Computed values

Crystal, Functional, Remark, Electronic density of states near the Fermi level (within about 0.4 eV) [states/eV per atom], Spin polarization near the Fermi level [%]
NaCl-type ErP, r²SCAN, doubtful, 1.903, -92.81